Simulation summary

Crystal & Space group & Case & Theory & Surface formation energy [J/m^2] \\
\hline
In14AlSb3As12 & I-4 & (101) surface & r²SCAN & 0.70 \\